Computed values

| formula | symmetry | case | theory | remark | result |
|---|---|---|---|---|---|
| C1 N3 Nb2 Sc2 | R3̄m, #166 | -3% biaxial strain in the (0001) plane | PET-MAD-S 1.6 (machine-learned potential) | - | E(ε) − E(0) 29.20 meV per atom; ⟨σ_∥⟩ (tension positive) -13.53 GPa |
| As1 La2 O8 Ta1 | Cm, #8 | -3% biaxial strain in the (001) plane | PBEsol | - | E(ε) − E(0) 7.495 meV per atom; ⟨σ_∥⟩ (tension positive) -3.102 GPa |
| BeBr2 | Ibam | -3% uniaxial strain along [001] | PET-MAD-S 1.6+D3(BJ) (machine-learned potential) | - | E(ε) − E(0) 4.132 meV per atom; uniaxial stress (tension positive) -1.629 GPa |
| Pb2 Se4 Si1 | P2₁/c, #14 | +1% uniaxial strain along [001] | r2SCAN | - | E(ε) − E(0) 0.174 meV per atom; uniaxial stress (tension positive) 0.201 GPa |
| Ag3 Cu3 In2 | Pmm2, #25 | +2% uniaxial strain along [100] | PET-OMat-S (machine-learned potential) | doubtful: it relaxed to a cell whose proportions differ from the given one's by over 8% | E(ε) − E(0) 0.957 meV per atom; uniaxial stress (tension positive) 0.753 GPa |
| TiV4Mo | F-43m | -1.6% uniaxial strain along [001] | CHGNet 0.3.0 (machine-learned potential) | - | E(ε) − E(0) 0.835 meV per atom; uniaxial stress (tension positive) -1.008 GPa |
| ordered Hf₀.₅Zr₀.₅SiO₄ | I4̄m2, #119 | +3% biaxial strain in the (001) plane | optB88-vdW | - | E(ε) − E(0) 21.54 meV per atom; ⟨σ_∥⟩ (tension positive) 9.811 GPa |
| Pt1 S4 Sn1 | - | 2D form, +3.6% biaxial strain in its plane | PBE | - | E(ε) − E(0) 28.75 meV per atom; average in-plane stress σ_2D (+ tensile, − compressive) 3.097 N/m |
| Mg1 O3 Zn2 | P3̄m1, #164 | +3% biaxial strain in the (0001) plane | SevenNet-0 (machine-learned potential) | - | E(ε) − E(0) 16.25 meV per atom; ⟨σ_∥⟩ (tension positive) 8.560 GPa |
| ordered GaSb₀.₂₅As₀.₅P₀.₂₅ | P4̄2m, #111 | +1% biaxial strain in the (001) plane | PBEsol | - | E(ε) − E(0) 1.576 meV per atom; ⟨σ_∥⟩ (tension positive) 1.021 GPa |
| ordered W₀.₅Mo₀.₅SSe | - | 2D form, +1.5% biaxial strain in its plane | PBE | - | E(ε) − E(0) 5.901 meV per atom; average in-plane stress σ_2D (+ tensile, − compressive) 2.152 N/m |
| Mo4SSe4Te3 | P3m1 | +3% biaxial strain in the (0001) plane, other dimensions held | PBE+D3(BJ) | - | E(ε) − E(0) 22.40 meV per atom; ⟨σ_∥⟩ (tension positive) 5.367 GPa |
| Nb1 O6 Pb1 Sn1 Zr1 | Imm2, #44 | -1.5% uniaxial strain along [100] | SevenNet-l3i5 (machine-learned potential) | - | E(ε) − E(0) 1.209 meV per atom; uniaxial stress (tension positive) -1.747 GPa |
| ordered HfS₁.₂Se₀.₄Te₀.₄ | Cm, #8 | +2% uniaxial strain along [100], other dimensions held | PBE+D3(BJ) | - | E(ε) − E(0) 1.793 meV per atom; uniaxial stress (tension positive) 1.263 GPa |
| Mg3 Mn4 O7 | Immm, #71 | -1.2% biaxial strain in the (100) plane | rigid-ion Morse (force field) | - | E(ε) − E(0) 2.700 meV per atom; ⟨σ_∥⟩ (tension positive) -3.543 GPa |
| ordered RuGe₀.₇₅Si₀.₂₅ | R3, #146 | -1% biaxial strain in the (0001) plane | PBEsol | - | E(ε) − E(0) 4.020 meV per atom; ⟨σ_∥⟩ (tension positive) -4.329 GPa |